Calculated properties

* Ge4SnSiN8 [R3m]: DFT-PBEsol static relative permittivity 16.8
* nitratine (NaNO3) [R-3c], Cl substituting for O, 4.17% Cl: DFT (LDA) total spin moment m_s of the cell 1 Bohr magnetons, maximum site-projected spin moment 0.351 Bohr magnetons
* ordered Al0.5Ga0.5As [P3m1]: DFT-PBE unit-cell parameter a 4.046 angstrom, lattice constant c 6.657 angstrom, calculated density 4.337 g cm⁻³, average nearest-neighbor distance ⟨d_NN⟩ 2.481 angstrom, mean bond length at the Al site for 4-fold coordination 2.480 angstrom
* InS [P63/mmc], sheet, 2 layers: HSEsol VBM depth below vacuum 6.67 eV
* CaAuAs (calcium gold arsenide) [P63/mmc], neutral v_As, supercell of 24 atoms: DFT-PBE (remark: doubtful: the moment doesn't fit the electron count, so bands are partly filled on this k-mesh) total spin moment m_s of the cell 0.618 Bohr magnetons, maximum site-projected spin moment 0.068 Bohr magnetons
* Ti-In compound TiIn [P-6m2], (11-20) face, d_slab = 7.7 Å: PET-OMat-S (machine-learned potential) E_surf 0.96 J/m2
* zinc-blende gallium(III) antimonide: DFT-r2SCAN ΔE_f -0.23 eV atom⁻¹; vs measured: formation enthalpy = -42 kJ/mol (cubic)
* CuAu-ordered Al0.5In0.5As: PBE0 (remark: doubtful: it includes the strain energy of another functional's geometry) alloy formation enthalpy from the F-43m parent compounds InAs and AlAs 13.16 meV/atom
* Ge2SSe [P21/m], sheet, 2 layers: DFT (LDA) CBM effective mass 0.24 m_e
* YSc2AlN4 [Pmm2]: DFT-r2SCAN (remark: doubtful) CBM effective mass 0.27 m_e
* Ti-W compound TiW2 [C2/m], (100) face, d_slab = 15.7 Å: DFT-r2SCAN DOS near E_F (about ±0.2 eV) 1.018 states/eV per atom
* vacancy-ordered double perovskite rubidium hexachlorotellurate(IV), (111) face, d_slab = 6.1 Å: DFT-r2SCAN electron affinity 3.38 eV
* Sr2PdO3 [Immm], F substituting for O (next to 1 Pd), 1 in 15: DFT-r2SCAN unit-cell parameter a 3.527 angstrom, lattice constant b 4.040 angstrom, lattice constant c 12.88 angstrom, d_avg (doped site to nearest atom) 2.254 angstrom, per-atom volume change ΔV/V_0 0.930 %
* Zn5Se2Te3 [R3m]: DFT-PBEsol lowest zone-center optical phonon frequency (negative if imaginary) 28.83 cm-1
* VMo3Te8 (vanadium molybdenum telluride) [Pm]: r2SCAN+D3(BJ) DOS near E_F (about ±0.4 eV) 0.359 states/eV per atom
* ordered Sn0.5Ge0.5 [F-43m]: DFT-PBEsol unit-cell parameter a 6.114 angstrom, calculated density 5.562 g cm⁻³, average nearest-neighbor distance ⟨d_NN⟩ 2.647 angstrom, mean bond length at the Sn site for 4-fold coordination 2.647 angstrom
* pyrite-type HAlO2, P_O, 1 out of 16: DFT-PBE total spin moment m_s of the cell 1 Bohr magnetons, maximum site-projected spin moment 0.293 Bohr magnetons
* In3Al2P5 [Imm2]: DFT-PBE CBM effective mass 0.11 m_e
* Ba-Sr-Hg-Bi compound BaSr3Hg2Bi4 [Cm]: MACE-MPA-0 (machine-learned potential) volume 37.9 Å^3/atom
* NaCdP [P63mc], neutral Cd vacancy, 24-atom cell, from the pure elements: PBEsol+D3(BJ) (remark: doubtful: it includes the strain energy of another functional's geometry) formation energy 2.36 eV
* LiInO2 [I41/amd], (001) surface, 9.3 Å film: DFT-PBE electron affinity 4.06 eV
* MoN [P63/mmc], neutral N vacancy, 32-atom cell: DFT (LDA) DOS near E_F (about ±0.4 eV) 0.410 states/eV per atom
* Sc2O3 (scandium sesquioxide) [R-3c]: DFT-PBEsol (remark: doubtful: it includes the strain energy of another functional's geometry) ΔE_f -3.62 eV atom⁻¹; vs measured: Sc2O3 (cubic, Ia-3): formation enthalpy = -3.957 eV/atom
* Li4NI [R-3m]: DFT-PBE ΔE_f -0.67 eV atom⁻¹